DFT results

r2SCAN on r2SCAN+rVV10 geometries predicts that a free-standing (111) film of 5 cation layers cut from monoclinic (P21/c) Hf0.5Zr0.5O2 (Hf and Zr in alternate planes, with 2 H2O taken up on each face per 49 Å² cell) (remark: not checked against measurements; sensitive to the arrangement of H) has a magnitude of the difference between its faces' vacuum levels of 0.04 eV. transition-state theory on r2SCAN+rVV10 gives the reaction [C2H2O2]H* + RuO4 → [C2H2O2]ORuO2(OH)* at a full inhibitor layer of acetic acid (bound by AcOH + NH2* → C2H3O2* + NH3; 4.3 per nm²), less one molecule per cell, on a-Si3N4 surface bearing 4.3 NH2 groups and 4.3 NH groups per nm² (1.16 nm² periodic slab, gas held at 10 Pa) (remark: not checked against measurements; its edge-sharing tetrahedra may be unusually reactive; one patch of a glass that a learned potential made; the slab has a lower form; with estimated vibrations) a Arrhenius activation energy of the reaction from the adsorbed state (250 °C) of 1.25 eV, a log10 of the prefactor of the reaction from the adsorbed state in s⁻¹ (250 °C) of 11.8, a log10 of the rate constant of the reaction from the adsorbed state in s⁻¹ (250 °C) of -0.2, a log10 of the reverse rate constant in s⁻¹ (250 °C) of -3.0 and a log10 of the reaction probability per collision (250 °C) of -10.2.